Simulation summary

Compound, Space group, Theory, V/N [Å^3/atom]
rocksalt BiPr, -, DFT (r2SCAN), 35
V2Mn3Ga, P-3m1, DFT (r2SCAN), 14
V8Ni2O15, "C2/c, No. 15", r2SCAN+U, 10
CaSr8Ba23O32, "P4/mmm, No. 123", r2SCAN0, 20
Sr16V12O39, P1, r2SCAN+U, 12
Sn3MnCu8Se4S8, "Cm, No. 8", DFT (r2SCAN), 21
GaAu4Cu5, "P-1, No. 2", DFT (r2SCAN), 14
TaSe3, "P2_1/m, No. 11", r2SCAN+D4, 22